Calculated properties

monoclinic HfO2 [P21/c], Y substitutional on Hf paired with a Ta substitutional on Hf (YHf–TaHf), charge -1, spin 1/2, about C1 symmetry, nucleus: Ta with 7 O at 2.00 to 2.24 Å, part of the defect and with the most spin by HSE06 (remark: transition-metal guests' couplings missed their lab check; much of the isotropic part may be the PAW potential's error; the PAW potential made test molecules' isotropic parts too large; the orbital term is left out, and may be large; the isotropic part lacks core polarization; in a test radical the isotropic part was over 25% off the all-electron value) → ¹⁸¹Ta principal hyperfine constant of smallest magnitude -340 MHz, tantalum-181 hyperfine A-tensor principal value of intermediate magnitude -443 MHz, largest-magnitude principal value of A(¹⁸¹Ta) -604 MHz
amorphous multicomponent oxide with In, Ga and Zn cations in a mole ratio of 1:2:1, O atom (neighbours Ga at 1.90 Å (which has 4 O), Ga at 1.94 Å (4 O), Zn at 2.11 Å (4 O), In at 2.39 Å (5 O)), defect-free, melt-quenched sample 6, broadened by 1 eV, energy scale aligned to the experimental peak of ZnO by LAK with a full core hole on r²SCAN geometries (remark: not checked against measurements; a learned potential made the glass) → O K-edge σ_abs at peak 1 of 2 1.46 Mb, σ_peak (O K-edge, 2nd of 2 peaks) 0.98 Mb
β-Si3N4(0001) with NH2 and NH coverages of 6.0 and 6.0 nm⁻², band of the antisymmetric Si-N stretch of N bonded to Hf and two Si (one mode per cell) at the reacting site after the step N-HfCl3* + N2H4 → N-HfCl2(NHNH2)* + HCl (earlier: HfCl4 binds at N-H and loses Cl as HCl), A_cell = 1.5 nm² by r²SCAN+rVV10 (remark: not checked against measurements; the product may have lower forms) → IR intensity per cell with the field normal to the surface 51 km/mol
interstitial O in a-InGaZnO4 at a reduced density of 4.75 g/cm³, site whose relaxed geometry at charge 0 is a peroxide anion, neighbors In at 2.17 and 2.25 Å for one O, Zn at 2.09 Å and In at 2.16 Å for its partner, E_F at the bottom of the conduction band, ½O2 as reference by HSE06 (remark: a learned potential made the glass; not checked against measurements, and a related check on crystals missed; one site in one model; includes a lasting rearrangement of the glass) → E_form, charge state -2 -1.68 eV
reaction CH* → C* + H* on Si-terminated tetragonal WSi2(112) precovered with 4.8 F per nm², lateral cell area: 1.24 nm² by r²SCAN+rVV10//rev-vdW-DF2 (remark: the same calculation in rev-vdW-DF2 missed its lab check on clean surfaces' barriers; the surface itself rearranges) → activation barrier relative to the adsorbed reactant 1.89 eV, reverse reaction barrier with respect to separately adsorbed products 0.71 eV, transition-state energy relative to that on the clean surface, both referenced to the gas phase -0.04 eV
the aqueous cleavage of the Ga-O bond of GaCl2(H2O)-OGa(OH)2(H2O) (a cluster model of Ga2O3) by H3PO4, 3 further explicit waters, etchant at 1 mol/L, a path on which the metal first binds the new group by LC-ωPBE-D3(BJ)/SMD//B3LYP-D4 (remark: this method missed its lab check; a structure keeps a stray imaginary mode; includes the metal's uptake of water; the metal may hold too few waters; forms with a further bridge, which can be much lower, were left out) → G(intermediate) − G(separated reactants) at 25 °C (bond intact, new non-aqua ligand on the metal) -32.8 kJ/mol
substrate-free HfO2 film 6 cation layers thick, cut parallel to the (-111) plane of the monoclinic P21/c crystal, 2 H2O on each face, 2 Gd_Hf + 1 V_O per 44 Å² cell, dopants mid-film by r²SCAN+rVV10 (remark: not checked against measurements) → mean change on doping in the bond vectors of cation layer 1, counted from the surface, mean of both faces 0.07 Å, mean change on doping in the bond vectors of cation layer 2, counted from the surface, mean of both faces 0.12 Å, mean change on doping in the bond vectors of cation layer 3, counted from the surface, mean of both faces 0.29 Å
amorphous Ga-Zn mixed oxide with a molar Ga-to-Zn ratio of 1:2, O atom (bonded to 1 Ga and 2 Zn; 3.70 Å from the defect) at an O vacancy holding one H (charge +1; as H on metal; the missing O was bonded to 2 Ga and 1 Zn; nearest metals Zn at 1.9 Å, Ga at 2.0 Å, Ga at 2.4 Å, Zn at 3.2 Å and Ga at 3.3 Å) by LAK on r²SCAN geometries (remark: such values missed their lab check; a learned potential made the glass) → nuclear quadrupole coupling constant C_Q of ¹⁷O 4.83 MHz
O vacancy with 2 H atoms added near the interface between orthorhombic HfO2(100) and amorphous SiO2, within orthorhombic-phase HfO2 at a distance of 0.3 Å from interface 1 by r²SCAN (remark: one site in one model; one charge is only metastable; the passivant doesn't stay bonded at the defect; includes a wider rearrangement of the stack; its depth differs with its charge; the same calculation in HSE06 missed its lab check) → (+3/+2) charge transition level above the VBM of orthorhombic HfO2 -0.02 eV
α-cristobalite SiO2(101) with 4.9 single silanols per nm², band of the bend of OH bonded to Si (mixed with the Si-O stretch of OH bonded to Si; motion of the slab's own bonds; the lower in wavenumber of 2 such; 2 modes per cell) at the reacting site after the step O-SiMe3* + MoO2Cl2 → O-MoO2Cl* + SiMe3Cl (earlier: SiMe3(NMe2) binds at O-H and loses NMe2 as HNMe2), 1.6 nm² cell by rev-vdW-DF2 (remark: not checked against measurements; the product may have lower forms; less sure, as it couples to atoms that were held) → IR intensity per cell with the field normal to the surface 22 km/mol
Ga_Al defect near the interface between amorphous Al2O3 and the amorphous InGaZn4O7 beneath it, 1.0 Å from interface 2 in a-Al2O3, coordinated by 5 O by HISS (remark: one site in one model; shallow levels aren't counted) → stable defect charge from VBM to CBM of amorphous InGaZn4O7 0.00 e
reaction AlH3(N(CH3)3)* → AlH2(N(CH3)3)* + H* on Al-terminated Al3Ta(110) precovered with 7.2 Cl per nm², lateral cell area: 1.4 nm² by harmonic transition-state theory on RPBE//rev-vdW-DF2 (remark: the layer has a lower arrangement that the search missed; the surface itself rearranges; may include a further rebuilding of the surface; may be too fast, as any rise to the separated fragments isn't counted) → log10 γ (reaction probability per gas-phase collision with the surface, no blocking by the layer, 300 °C) -6.4
(10-14) MnCl2, reaction Mn* + PF3(g) → Mn(PF3)* at a top Mn atom (originally bonded to 5 Cl), A = 1.58 nm² per surface cell by r²SCAN+rVV10 (remark: not checked against measurements) → ligand uptake energy (negative = exothermic) -0.47 eV
bare Si(001)-2×1 surface, reaction Bi (second layer) + Si (top layer) → Bi (top layer) + Si (second layer) (direct exchange between the top two layers; the two bonded atoms swap places directly, with no adatom or vacancy to help), lateral cell area of 2.36 nm² by transition-state theory on rev-vdW-DF2//r²SCAN+rVV10 (remark: not checked against measurements) → log₁₀ of the first-order rate constant for crossing the barrier from an intermediate, in s⁻¹, at 400 °C 9.0, log₁₀ of the first-order rate constant for crossing the barrier from an intermediate, in s⁻¹, at 600 °C 10.0, log₁₀ of the first-order rate constant for crossing the barrier from an intermediate, in s⁻¹, at 800 °C 10.6, log₁₀ of the first-order rate constant for crossing the barrier from an intermediate, in s⁻¹, at 1000 °C 11.0
MoN (molybdenum nitride) [Pnma], interstitial Br atom (Br_i), another low-energy configuration, substitutional Br on the N sublattice with the ejected N left off-lattice, Br with 6 Mo and 9 N neighbors and 0.12 Å from the closest N site of the perfect crystal by PBEsol on rescaled r²SCAN geometries (remark: not checked against measurements; the small cell strains the interstitial, raising its energy) → ΔE without ZPE vs. the lowest-energy r2SCAN site (Br next to 6 Mo and 8 N, host N off-lattice) 0.45 eV
amorphous LaAlO3 with one added Ti atom, charge state q = 0, lowest-energy site per supercell, averaged over supercells by r²SCAN+rVV10 on r²SCAN geometries (remark: not checked against measurements; a learned potential made the glass; charge or spin leaves the guest in some cells) → incorporation energy with respect to bulk Ti 1.66 eV, dissolution energy with respect to a free Ti atom -3.22 eV